Relaxed structures from a DFT study of atomic Si adsorbed on Si-terminated PtSi(011) (axes b < a < c) precovered with 15.8 Si per nm²

They can include metastable forms and reference structures, such as a clean host or a free molecule. Learned potentials proposed many of the starting structures, and made any amorphous part.

A slab (Pt48Si74), relaxed in rev-vdW-DF2 with the first 48 atoms held:
122
Lattice="13.2958 0 0 -5.9615 11.8844 0 0 0 25" pbc="T T F"
Si 6.135 1.099 6
Si 12.101 1.52 6
Si 1.321 4.07 6
Si 7.286 4.491 6
Si -3.494 7.041 6
Si 2.472 7.462 6
Si 4.988 10.012 6
Si -2.342 10.433 6
Pt 3.877 0.831 6.859
Pt 8.06 2.352 6.859
Pt -0.938 3.802 6.859
Pt 3.245 5.323 6.859
Pt 7.544 6.773 6.859
Pt -1.569 8.294 6.859
Pt 2.729 9.744 6.859
Pt 6.912 11.265 6.859
Pt 10.164 0.376 7.21
Pt 1.167 1.826 7.21
Pt 5.35 3.347 7.21
Pt 9.648 4.797 7.21
Pt 0.535 6.318 7.21
Pt 4.834 7.768 7.21
Pt -4.279 9.289 7.21
Pt 0.019 10.739 7.21
Si 7.906 0.108 8.069
Si 10.422 2.658 8.069
Si 3.091 3.079 8.069
Si 5.607 5.629 8.069
Si -1.723 6.051 8.069
Si 0.793 8.601 8.069
Si 6.758 9.022 8.069
Si -4.021 11.572 8.069
Si 4.608 0.151 9.099
Si 7.124 2.701 9.099
Si -0.206 3.122 9.099
Si 2.31 5.672 9.099
Si 8.275 6.093 9.099
Si -2.505 8.643 9.099
Si 3.461 9.065 9.099
Si 5.977 11.615 9.099
Pt 0.567 0.984 9.958
Pt 4.866 2.433 9.958
Pt 9.049 3.955 9.958
Pt 0.051 5.405 9.958
Pt 4.234 6.926 9.958
Pt 8.533 8.376 9.958
Pt -0.58 9.897 9.958
Pt 3.719 11.347 9.958
Pt 6.952 0.447 10.26
Pt 11.149 1.96 10.302
Pt 2.111 3.393 10.282
Pt 6.352 4.923 10.293
Pt -2.683 6.375 10.301
Pt 1.506 7.899 10.302
Pt 5.837 9.366 10.349
Pt -3.315 10.861 10.291
Si 2.898 1.275 11.13
Si 8.886 1.699 11.121
Si -1.915 4.253 11.132
Si 4.077 4.644 11.051
Si 6.606 7.202 11.148
Si -0.755 7.651 11.14
Si 1.763 10.2 11.138
Si 7.737 10.636 11.249
Si -0.389 1.266 12.22
Si 0.737 4.684 12.209
Si 3.289 7.181 12.19
Si 9.291 7.62 12.199
Si -1.564 10.264 12.189
Si 4.463 10.56 12.204
Si 5.594 1.855 12.267
Si 8.055 4.306 12.265
Pt 10.617 0.933 13.04
Pt -3.861 9.875 13.023
Pt 0.391 11.557 13.002
Pt 1.536 2.581 13.068
Pt 10.094 5.538 13.142
Pt 0.999 6.923 13.085
Pt 5.267 8.396 13.056
Pt 3.574 0.516 13.323
Pt -1.178 3.452 13.324
Pt 3.151 4.959 13.257
Pt 2.548 9.337 13.307
Pt 8.042 2.06 13.369
Pt 7.37 6.44 13.39
Pt -1.638 8.062 13.366
Pt 6.747 10.969 13.61
Pt 5.974 3.84 13.758
Si 0.274 9.335 14.139
Si 2.655 11.654 14.062
Si 3.782 2.801 14.21
Si -0.939 5.796 14.189
Si 5.009 6.134 14.205
Si 7.619 8.754 14.238
Si 9.897 3.296 14.258
Si 1.259 0.503 14.412
Si 5.438 0.186 15.223
Si 4.43 8.419 15.393
Si 11.179 0.227 15.463
Si -3.442 9.517 15.52
Si 0.939 2.808 15.571
Si 1.087 6.517 15.611
Si 11.906 2.458 15.729
Si 10.177 5.581 15.705
Si 2.738 4.89 15.784
Si 8.076 6.648 15.828
Si -2.825 11.724 15.825
Si 5.965 2.533 15.888
Si 2.116 8.68 15.859
Si 8.255 2.042 16.013
Si 6.388 5.043 16.048
Si -1.488 8.371 15.998
Si 6.117 9.977 15.979
Si 3.006 11.701 16.358
Si 0.062 10.134 16.493
Si 3.666 2.842 16.629
Si 4.502 6.374 16.63
Si 10.019 3.475 16.801
Si -1.008 6.189 16.811
Si 8.023 8.797 16.831
Si 1.957 1.329 17.252
Si 2.065 10.026 17.84

A slab (Pt48Si74), relaxed in rev-vdW-DF2 with the first 48 atoms held:
122
Lattice="13.2958 0 0 -5.9615 11.8844 0 0 0 25" pbc="T T F"
Si 6.135 1.099 6
Si 12.101 1.52 6
Si 1.321 4.07 6
Si 7.286 4.491 6
Si -3.494 7.041 6
Si 2.472 7.462 6
Si 4.988 10.012 6
Si -2.342 10.433 6
Pt 3.877 0.831 6.859
Pt 8.06 2.352 6.859
Pt -0.938 3.802 6.859
Pt 3.245 5.323 6.859
Pt 7.544 6.773 6.859
Pt -1.569 8.294 6.859
Pt 2.729 9.744 6.859
Pt 6.912 11.265 6.859
Pt 10.164 0.376 7.21
Pt 1.167 1.826 7.21
Pt 5.35 3.347 7.21
Pt 9.648 4.797 7.21
Pt 0.535 6.318 7.21
Pt 4.834 7.768 7.21
Pt -4.279 9.289 7.21
Pt 0.019 10.739 7.21
Si 7.906 0.108 8.069
Si 10.422 2.658 8.069
Si 3.091 3.079 8.069
Si 5.607 5.629 8.069
Si -1.723 6.051 8.069
Si 0.793 8.601 8.069
Si 6.758 9.022 8.069
Si -4.021 11.572 8.069
Si 4.608 0.151 9.099
Si 7.124 2.701 9.099
Si -0.206 3.122 9.099
Si 2.31 5.672 9.099
Si 8.275 6.093 9.099
Si -2.505 8.643 9.099
Si 3.461 9.065 9.099
Si 5.977 11.615 9.099
Pt 0.567 0.984 9.958
Pt 4.866 2.433 9.958
Pt 9.049 3.955 9.958
Pt 0.051 5.405 9.958
Pt 4.234 6.926 9.958
Pt 8.533 8.376 9.958
Pt -0.58 9.897 9.958
Pt 3.719 11.347 9.958
Pt 6.966 0.456 10.349
Pt 11.149 1.955 10.275
Pt 2.131 3.418 10.303
Pt 6.343 4.93 10.3
Pt -2.68 6.379 10.312
Pt 1.505 7.903 10.305
Pt -3.309 10.868 10.288
Pt 5.835 9.363 10.388
Si 2.897 1.289 11.066
Si -1.906 4.249 11.117
Si 4.079 4.672 11.137
Si 1.765 10.204 11.108
Si 8.889 1.721 11.196
Si 6.593 7.209 11.202
Si -0.755 7.65 11.165
Si 7.74 10.629 11.244
Si -0.363 1.256 12.222
Si 5.569 1.649 12.172
Si 8.118 4.304 12.248
Si 0.758 4.644 12.182
Si 3.303 7.207 12.21
Si 9.266 7.593 12.203
Si -1.496 10.239 12.218
Si 4.427 10.546 12.208
Pt 10.607 0.929 12.942
Pt 5.8 3.882 12.974
Pt 0.977 6.88 13.017
Pt -3.877 9.851 12.99
Pt 1.581 2.565 13.083
Pt 3.603 0.462 13.2
Pt 10.082 5.536 13.162
Pt 5.241 8.469 13.212
Pt 2.49 9.345 13.247
Pt 0.467 11.557 13.241
Pt -1.144 3.424 13.285
Pt 3.138 4.992 13.38
Pt -1.654 8.057 13.418
Pt 8.059 2.112 13.529
Pt 7.307 6.441 13.48
Pt 6.798 11 13.635
Si 3.846 2.743 14.172
Si -0.924 5.758 14.171
Si 0.261 9.316 14.244
Si 2.761 11.666 14.2
Si 9.98 3.294 14.303
Si 4.97 6.226 14.268
Si 7.641 8.761 14.267
Si 1.399 0.431 14.369
Si 6.517 3.054 15.204
Si 11.309 0.298 15.338
Si -3.196 9.418 15.417
Si 1.261 6.363 15.488
Si 1.179 2.748 15.566
Si -2.438 11.601 15.617
Si -1.184 2.501 15.676
Si 10.306 5.507 15.739
Si 4.546 8.41 15.682
Si 2.19 8.57 15.722
Si -0.07 11.723 15.67
Si 2.886 4.765 15.925
Si 6.646 5.273 15.923
Si 8.347 6.777 15.866
Si -1.325 8.201 16.047
Si 6.262 10.053 16.074
Si 8.464 1.871 16.2
Si 3.311 11.518 16.499
Si 3.644 2.562 16.582
Si -0.828 5.993 16.745
Si 10.214 3.395 16.816
Si 4.665 6.267 16.764
Si 8.258 8.915 16.829
Si 0.411 9.682 16.803
Si 1.897 0.849 16.956
Si 6.103 1.724 17.115
